Simulation summary

* PbRu2O6 [P-31m]: r2SCAN linear response, Monte Carlo linear-response Néel temperature TN 425 K
* Mn2CuPSe [P-6m2, No. 187]: r2SCAN density 5.65 g/cc, cohesive energy of the solid 3.75 eV atom⁻¹, N(EF) 0.047 per eV per atom
* Na2Co5O10 [P1, No. 1]: r2SCAN+U ΔHf -1.25 eV atom⁻¹
* SrMgHf2O6 [R3, No. 146]: PBE0 calculated E_gap 7.26 eV
* NaNH2 [I-4, No. 82]: r2SCAN total magnetic moment per atom 0.00 μB per atom
* Li2LaAg2 [I4/mmm, No. 139]: r2SCAN ΔHf -0.13 eV atom⁻¹
* ZrO2 [P-43m, No. 215]: HSE06 calculated E_gap 5.79 eV; vs experiment: ZrO2 (phase not stated): band gap = 5.8 eV (indirect)
* Y2OsIr3B4 [C2, No. 5]: PBE K0 195 GPa